Computed values

## zincblende MgSe
PBEsol+D4 results
direction-averaged optical dielectric constant: 4.759
n_avg (long-wavelength limit, mean over directions): 2.182
linear birefringence (e-ray index minus o-ray index): 0.000
measured: MgSe (phase not stated): refractive index = 2.44 (at 589 nm); MgSe (rock-salt, Fm-3m): electronic permittivity = 5.95

## AsAuGe (R3m), at the lattice parameters of AuSiAs
HLE16 results
remark: doubtful
direction-averaged optical dielectric constant: 9.920
n_avg (long-wavelength limit, mean over directions): 3.150